{"compound": "In₂TaTi₅", "space_group": "I4/mmm, #139", "method": "r2SCAN", "bulk modulus B [GPa]": 112}
{"compound": "InScSe₃Zn", "space_group": "Cmcm, #63", "method": "r2SCAN+rVV10", "4p-projected electron count per Se site in the occupied bands": 4.8, "band center ε_4p − E_VBM of occupied Se states [eV]": -2.90}
{"compound": "Au₂LaSn₂", "space_group": "P2₁/m, #11", "method": "r2SCAN", "La 5d partial density of states at the Fermi level per eV per La atom": 0.57, "La 4f partial density of states at the Fermi level per eV per La atom": 0.13, "Au 5d partial density of states at the Fermi level per eV per Au atom": 0.091, "Sn 5s partial density of states at the Fermi level per eV per Sn atom": 0.040, "Sn 5p partial density of states at the Fermi level per eV per Sn atom": 0.36}
{"compound": "GaLa₃O", "space_group": "C2/m, #12", "method": "r2SCAN+rVV10", "volume per atom [Å³ per atom]": 29.0}